Calculated properties

We ran r²SCAN on r²SCAN+rVV10 geometries on an F atom (bonded to B) of intact adsorbed BF3 on hydroxylated (-111) surface of monoclinic ZrO2 with 4.5 bridging OH groups per nm² (0.75 nm⁻² coverage) (remark: a bond of the surface opens) and found that its ground-state partial charge on F from Bader analysis is -0.85 e, its Bader atomic charge q(F) in the core-hole final state, hole charge counted is -0.01 e and its increase in the adsorbate's Bader electron population with the core hole (an overestimate of the charge transfer) is 0.14.